Computed values

InBi in P4/nmm, r2SCAN structure by HSE06 + Boltzmann transport with a constant mean free path (remark: the same calculation in r2SCAN missed its lab check; without dispersion, so weakly bound layers or chains may lie too far apart; the mean Hall coefficient's sign depends on the scattering that is assumed) => low-field Hall coefficient R0 for H ∥ a at T = 295 K 2.20 ×10⁻¹⁰ m³/C, ordinary Hall coefficient R0 in the low-field limit (T = 295 K, H ∥ c, negative for electrons) 11.0 ×10⁻¹⁰ m³/C, ordinary Hall effect (OHE) coefficient averaged over orientations at 295 K (weak field, negative for electrons) 5.14 ×10⁻¹⁰ m³/C